At the RPBE level, CaTi$_{2}$Ta$_{4}$N$_{10}$ (space group Cm, no. 8) (compare: mixture) shows an electronic band gap from the Hammer–Hansen–Nørskov (RPBE) functional of 1.18 eV.